gaseous Bi(OtBu)3⁺, doublet, cation of: tris(tert-butoxo)bismuth | ωB97X-D3(BJ) | shortest Bi–O bond length (central atom to ligand) 2.008 Å | maximum Bi–O distance (central atom to ligand) 2.285 Å | minimum O-Bi-O angle 88 ° | ∠(O–Bi–O)_max 95 °
gaseous [Bi(OtBu)3]2 | PBE0-D3(BJ) | shortest Bi-O distance, centre to ligand 2.053 Å | longest Bi–O coordination distance at the Bi center 2.776 Å | IAO charge on the central Bi 1.46 e | Q_Bader of the central Bi 1.87 e | spacing between the two central atoms 3.883 Å